Calculated properties

We ran r²SCAN+rVV10 on a freestanding (100)-oriented Hf0.5Zr0.5O2 thin film 6 cation layers thick, cut from the ferroelectric orthorhombic Pca2_1 phase (polar axis c, Hf and Zr in alternate planes, 1×2 cell, bare, doped with 1 Sr for Hf and 1 O vacancy per 51 Å² cell, dopants in the second cation layer at the face with the lower vacuum level before doping) (remark: not checked against measurements; includes a lasting rearrangement of the host) and found that its average effective coordination number (ECN) of strontium atoms is 6.3, its ⟨d_bond⟩ of Sr is 2.477 angstrom, its average net Bader charge per Sr atom is 1.60 e, its separation of the closest Sr–V_O pair is 1.54 angstrom and its change in bond vectors far from the dopant atoms (mean) is 0.03 angstrom.